First-principles data

r2SCAN gives a neutral Ni interstitial in SrMoNiP2 (I-4m2) (25-atom cell) a density of states within about 0.4 eV of the Fermi energy of 0.487 states/eV per atom.

HISS predicts that K5H4F (No. 71) has an electron effective mass m* of 0.63 mₑ.

r2SCAN predicts that the neutral point defect Vac_{Sb} in AuBi2Sb (No. 166) (28-atom host supercell) has a mean radial displacement of the defect's first coordination shell (positive outward) of 0.158 Å and a maximum host-atom displacement of 0.172 Å.

PET-OMat-S (machine-learned potential) predicts that La substituting for Ca (site 1 of 3) in Ca5P8 (C2/m) (1 in 10) has a substitution energy E_sub of -0.36 eV.

PBEsol predicts that I substituting for Te (next to 2 Cd and 2 Zn) in Cd3ZnS2Te2 (Pmm2) (1 in 8) has a substitution energy E_sub of 0.59 eV.

HSE06 predicts that GaAl5P6 (No. 115) has a theoretical largest energy gap near the Fermi level of 2.263 eV and a theoretical E_LUMO − E_HOMO of 2.263 eV.

HSE06 gives GaF3 (10-10) (No. 167) (4.3 Å thick) (remark: doubtful: the cells may differ in a second way, such as a distortion that only some of them made, so their differences needn't come from the stated change) a mean NN distance of 1.824 Å, a film thickness measured between the outermost atomic centers of 4.956 Å and a min. internuclear distance of 1.719 Å.

PBEsol+DMFT gives ErNi2Ge2 (100) (No. 139) (4.0 Å thick) a maximum long-time d-shell magnetic moment in the paramagnetic phase of 0.058 μB, a largest instantaneous d-electron local moment of 0.989 μB and a quasiparticle mass renormalization of 1.148.

r2SCAN+D3(BJ) predicts that Ti4Ir4Si3Ge (No. 6) has a density of states within about 0.4 eV of the Fermi energy of 0.618 states/eV per atom.

r2SCAN predicts that Cd3Zn3S2Te4 (No. 6) has a density of 5.399 g/cm^3, a mean NN distance of 2.541 Å, a cell parameter a of 7.451 Å, a cell length b of 4.310 Å, a unit-cell parameter c of 10.61 Å and a lattice angle β of the conventional cell of 90.19 degrees.

PET-OMat-S (machine-learned potential) gives LiMn2Rh3 (No. 123) an average volume per atom of 13.2 Å³ per atom.

r2SCAN gives ZrNi2Zn3 (P6/mmm) a density of states within about 0.4 eV of the Fermi energy of 0.547 states/eV per atom.

PBEsol predicts that CaMgIn (Pnma) (remark: without LO-TO splitting) has a top zone-centre optical mode of 226 cm⁻¹.

HSE06 gives the neutral point defect C_{N} (site 3 of 3) in Hf4ZrC2N3 (No. 107) (50-atom host supercell) a density of states within about 0.4 eV of the Fermi energy of 0.203 states/eV per atom.

HISS predicts that stannite Cu2CdGeSe4 (remark: doubtful) has a theoretical largest energy gap near the Fermi level of 1.463 eV. As measured, Cu2CdGeSe4 (I-42m) has a band gap of 1.2 eV (α, stannite type).

r2SCAN predicts that the neutral point defect Vac_{La} in La2Au3AgAl4 (No. 115) (30-atom host supercell) has a mean radial displacement of the defect's first coordination shell (positive outward) of -0.016 Å and a maximum host-atom displacement of 0.083 Å.

HISS+SOC predicts that SrRuNiSi2 (100) (No. 119) (6.0 Å thick) (remark: doubtful: it includes the strain energy of another functional's geometry) has a surface energy γ of 1.59 J m⁻².

PBEsol predicts that the point defect Nb_{Hf} in Cs2Ag2HfSe4 (No. 21) (on 1 of 4 sublattice sites) has a substitution energy E_sub of 2.40 eV.

r2SCAN predicts that TaNbNi2Al4 (010) (No. 8) (3.8 Å thick) has a density of states within about 0.2 eV of the Fermi energy of 0.716 states/eV per atom.

HSE06 predicts that Pb8Te (No. 139) (remark: doubtful: it includes the strain energy of another functional's geometry) has a ΔHf of 0.00 eV per atom.

LDA gives the (110) surface of Ti4AuIn3 (P4/mmm) (8.3 Å film) a vacuum work function of 4.05 eV.

PET-MAD-S 1.6 (machine-learned potential) predicts that the point defect As_{S} (site 4 of 4) in TaWS4 (No. 160) (on 1 of 16 sublattice sites) (remark: doubtful: it includes the strain energy of another functional's geometry) has a substitution energy E_sub of 2.29 eV.

HSE06 predicts that Fe4CoPd2Ni (No. 139) has a highest spin magnetic moment among all atomic sites of 3.272 μB.

HSE06 predicts that Pb4Cd2Se5Te (10-10) (No. 164) (11.0 Å thick) has a mean NN distance of 2.805 Å, a film thickness measured between the outermost atomic centers of 11.40 Å and a min. internuclear distance of 2.589 Å.